Calculations on C15H19NO4 (P-1) with r²SCAN+rVV10 yield an electric field gradient (EFG) Vzz at nitrogen nuclei of -7.05 ×10²¹ V/m², a N quadrupolar asymmetry parameter ηQ of 0.33, a size of the N NMR quadrupolar coupling CQ of 3.49 MHz and a highest ν_NQR(N) of 2.90 MHz.